First-principles data

α-cristobalite SiO2(101) with 4.9 single silanols per nm², band of the O-H stretch of weakly hydrogen-bonded OH bonded to Si (the higher in wavenumber of 2 such; 2 modes per cell) at the reacting site before the step O-SiMe3* + Si2Cl6 → O-Si(SiCl3)Cl2* + SiMe3Cl (earlier: SiMe3(NMe2) binds at O-H and loses NMe2 as HNMe2; SiCl3 = trichlorosilyl), 1.6 nm² cell | rev-vdW-DF2 (remark: such values missed their lab check in r2SCAN+rVV10) | intensity-weighted average harmonic wavenumber 3608 1/cm